Simulation summary

* Ti2Rh3GeSb3 (space group P3m1, No. 156): PBEsol modulus of rigidity 22 GPa, modulus of elasticity in tension 64 GPa
* RbSc3Ru2Sn (space group I4/mmm): r2SCAN modulus of rigidity 22 GPa, modulus of elasticity in tension 55 GPa
* CaLa2ZrO6 (space group P21/c): r2SCAN modulus of rigidity 65 GPa, modulus of elasticity in tension 169 GPa
* NaCd3O4 (space group Pm-3m): r2SCAN modulus of rigidity 50 GPa, modulus of elasticity in tension 132 GPa
* MnAs (space group Fm-3m): r2SCAN modulus of rigidity 42.8 GPa, modulus of elasticity in tension 109 GPa
* ordered Zr0.5Ti0.5Ge (space group Pmn21, No. 31): r2SCAN+rVV10 modulus of rigidity 78 GPa, modulus of elasticity in tension 198 GPa
* CaSc2Zr10C8O8 (space group R-3m): r2SCAN modulus of rigidity 76 GPa, modulus of elasticity in tension 186 GPa
* D022 NbNi3: r2SCAN modulus of rigidity 96 GPa, modulus of elasticity in tension 254 GPa
* VOF3 (space group Imm2, No. 44): r2SCAN+rVV10 modulus of rigidity 28 GPa, modulus of elasticity in tension 64 GPa
* Sr2Rh2Zn (space group P-3m1, No. 164): r2SCAN+rVV10 modulus of rigidity 18 GPa, modulus of elasticity in tension 46 GPa
* Cs2Zr6TiTa2C6Bi4 (space group R-3, No. 148): r2SCAN modulus of rigidity 29 GPa, modulus of elasticity in tension 72 GPa
* Ca3Sc7Pt9 (space group R3m, No. 160): r2SCAN modulus of rigidity 39 GPa, modulus of elasticity in tension 104 GPa
* K2SnF4 (space group Cc, No. 9): r2SCAN modulus of rigidity 9 GPa, modulus of elasticity in tension 23 GPa
* WPd3 (space group P63/mmc, No. 194), non-spin-polarized: r2SCAN modulus of rigidity 89.3 GPa, modulus of elasticity in tension 238 GPa
* ZrTaC2 (space group P63/mmc, No. 194): r2SCAN modulus of rigidity 132 GPa, modulus of elasticity in tension 343 GPa
* CaScGe (space group P4/nmm): r2SCAN modulus of rigidity 38 GPa, modulus of elasticity in tension 92 GPa